DFT results

| crystal | system | theory | remark | result |
|---|---|---|---|---|
| bare amorphous Al2O3 | reaction [C6H6N]* + Ru(tmm)(CO)3 → [C6H6N]Ru(tmm)(CO)2* + CO (Ru(tmm)(CO)3 = tricarbonyl(trimethylenemethane)ruthenium) at a full inhibitor layer of aniline (bound by aniline → C6H6N* + H*; 2.7 per nm²), 1.11 nm² cell | rev-vdW-DF2//r2SCAN+rVV10 | not checked against measurements; one patch of a glass that a learned potential made | reaction energy before product desorption, relative to the separated reactants 0.77 eV; energy of the separated products relative to the separated reactants 0.89 eV |
| Si₀.₅Ge₀.₅(100) carrying OH on the Si and H on the Ge of each dimer, alternately on either side of the row | reaction MoO2Cl2 → MoOCl2(H)* + O* (in which the surface's Si-Ge bond parts, with what it took from the surface in brackets) at a full inhibitor layer of (dimethylamino)trimethylsilane (bound by SiMe3(NMe2) + H* → SiC3H9* + C2H7N; 3.3 per nm²), less one molecule per cell,, A = 1.22 nm² per cell | rev-vdW-DF2//r2SCAN+rVV10 | not checked against measurements; one random arrangement of the alloy; other bonds change too | reaction energy before product desorption, relative to the separated reactants -0.78 eV |
| amorphous HfO₂ with 6.7 OH/nm² | reaction O-H* + HfCl4 → O-HfCl3* + HCl at a full inhibitor layer of 1,2-ethanedithiol (bound by ethanedithiol + OH* → C2H5S2* + H2O; 3.3 per nm²), A = 1.19 nm² per cell | HSE06-D3(BJ)//r2SCAN+rVV10 | not checked against measurements; one patch of a glass that a learned potential made | reaction energy before product desorption, relative to the separated reactants -1.30 eV |
| θ-TaN(0001), with a full layer of NH in the places of the next N | reaction N-H* + Ru(EtCp)2 → N-Ru(EtCp)* + EtCpH (Ru(EtCp)2 = bis(ethylcyclopentadienyl)ruthenium), 0.89 nm² cell | r2SCAN+rVV10 | not checked against measurements | energy of the separated products relative to the separated reactants 1.55 eV; ΔE_rxn (separated reactants → separated products, surface annealed) 1.06 eV |
| amorphous SiO₂ with 4.1 Si-CH₃ groups/nm² | reaction Hf(NEtMe)4 → Hf(NEtMe)3* + NEtMe* (opening one of the surface's Si-O bonds; Hf(NEtMe)4 = tetrakis(ethylmethylamido)hafnium), A = 1.45 nm² per cell | ωB97M-V//r2SCAN+rVV10 | not checked against measurements; may include the release of crowding strain; one patch of a glass that a learned potential made; the slab may have a lower form | reaction energy before product desorption, relative to the separated reactants, with the surface annealed -0.73 eV |
| clean Ru(0001) | reaction Ru(EtCp)2 → C14H17Ru* + H* (by C-H scission; Ru(EtCp)2 = bis(ethylcyclopentadienyl)ruthenium) at a full inhibitor layer of 1-hexene (bound by BuCHCH2 → C6H11* + ½ H2; 4.4 per nm²), less one molecule per cell,, A = 1.57 nm² per cell | rev-vdW-DF2//r2SCAN+rVV10 | not checked against measurements | reaction energy before product desorption, relative to the separated reactants -0.65 eV |
| clean (100)-oriented TiN surface | reaction C4H10O3P* + H2 → BuPO3H2 + H* at a full inhibitor layer of butylphosphonic acid (bound by BuPO3H2 → PC4H10O3* + ½ H2; 5.6 per nm²), A = 1.78 nm² per cell | r2SCAN+rVV10 | this method missed its lab check on layers' densities and losses | reaction energy before product desorption, relative to the separated reactants 2.33 eV; energy of the separated products relative to the separated reactants 4.03 eV; energy cost of desorbing the volatile by-product 1.70 eV |
| Si(100)-(2×1) surface with one NH₂ and one H per dimer and all NH₂ groups aligned on one side of the row | reaction Ru(dmbd)(CO)3 → Ru(dmbd)(CO)2* + CO (Ru(dmbd)(CO)3 = tricarbonyl(2,3-dimethylbutadiene)ruthenium), A = 1.18 nm² per cell | r2SCAN+rVV10 | not checked against measurements | reaction energy before product desorption, relative to the separated reactants 0.58 eV; energy of the separated products relative to the separated reactants 0.72 eV; energy cost of desorbing the volatile by-product 0.14 eV |
| clean Co(0001) | reaction C4H7O* → C3H7* + CO* at a full inhibitor layer of butanal (bound by butanal → C4H7O* + ½ H2; 6.1 per nm²), A = 1.47 nm² per cell | RPBE//r2SCAN+rVV10 | r2SCAN+rVV10 missed its lab check on layers' densities and losses; the products may lie far above their lowest places | reaction energy before product desorption 0.52 eV |
| disordered RuO₂ on Ru(0001) with an OH density of 3.8 nm⁻² (ruthenium native-oxide model) | reaction RuCp2 → Ru(C5H5)* + C5H5* (RuCp2 = bis(cyclopentadienyl)ruthenium), A = 1.57 nm² per cell | r2SCAN+rVV10 | not checked against measurements; one patch of a glass that a learned potential made | reaction energy before product desorption, relative to the separated reactants, with the surface annealed -0.86 eV |
| hydroxylated hexagonal La2O3(0001), with 10.0 OH per nm² | reaction MoCl5 → MoCl4* + Cl* at a full inhibitor layer of aniline (bound by aniline + OH* → C6H6N* + H2O; 3.3 per nm²), 1.20 nm² cell | rev-vdW-DF2//r2SCAN+rVV10 | not checked against measurements; a surface atom is drawn up, over an unknown barrier; other bonds change too; the inhibitors move aside, over an unknown barrier; the slab has a lower form; the surface has many forms, and lower ones may exist | reaction energy before product desorption, relative to the separated reactants -0.53 eV |
| amorphous MoO3 with 4.1 OH per nm² (a model of molybdenum's native oxide) | reaction [C2H5O]* + HfCl4 → Cl* + [C2H5O]HfCl3 at a full inhibitor layer of ethanol (bound by EtOH + OH* → C2H5O* + H2O; 3.4 per nm²), less one molecule per cell,, 1.46 nm² cell | ωB97M-V//r2SCAN+rVV10 | not checked against measurements; one patch of a glass that a learned potential made; other bonds change too | energy of the separated products relative to the separated reactants 0.12 eV |
| OH-terminated wz-CoO(0001), 5.7 bridge-bonded OH per nm², a model for cobalt's native oxide | reaction O-[C3H9Si]* + Ru(EtCp)2 → O-Ru(EtCp)* + [C3H9Si]EtCp (Ru(EtCp)2 = bis(ethylcyclopentadienyl)ruthenium) at a full inhibitor layer of (dimethylamino)trimethylsilane (bound by SiMe3(NMe2) + H* → SiC3H9* + C2H7N; 2.8 per nm²), less one molecule per cell,, A = 1.40 nm² per cell | HSE06-D3(BJ)//r2SCAN+rVV10 | not checked against measurements | reaction energy before product desorption, relative to the separated reactants 2.83 eV; energy of the separated products relative to the separated reactants 3.46 eV |
| clean Cu(111) | reaction Ru(C6H6)(chd) → C12H13Ru* + H* (by C-H scission; Ru(C6H6)(chd) = (benzene)(1,3-cyclohexadiene)ruthenium) at a full inhibitor layer of aniline (bound by aniline → C6H6N* + ½ H2; 5.4 per nm²), less one molecule per cell,, A = 1.48 nm² per cell | optB88-vdW//r2SCAN+rVV10 | not checked against measurements; a surface atom is drawn up, over an unknown barrier | reaction energy before product desorption, relative to the separated reactants 2.27 eV |
| bare W(110) | reaction MoO2Br2 → MoO2Br2* (between the inhibitors) at a full inhibitor layer of butanethiol (bound by BuSH → C4H9S* + ½ H2; 6.1 per nm²), less one molecule per cell,, 1.48 nm² cell | rev-vdW-DF2//r2SCAN+rVV10 | not checked against measurements; other bonds change too; the inhibitors move aside, over an unknown barrier; the reference layer relaxed to a lower form | reaction energy before product desorption, relative to the separated reactants -3.41 eV |
| β-Si₃N₄(0001) functionalized with Si-H (6.0 nm⁻²) and NH (6.0 nm⁻²) | reaction Si-H* + RuCp2 → Si-Ru(C5H5)* + CpH (RuCp2 = bis(cyclopentadienyl)ruthenium), A = 1.50 nm² per cell | r2SCAN+rVV10 | not checked against measurements | reaction energy before product desorption, relative to the separated reactants 1.52 eV; energy of the separated products relative to the separated reactants 2.04 eV; energy cost of desorbing the volatile by-product 0.52 eV |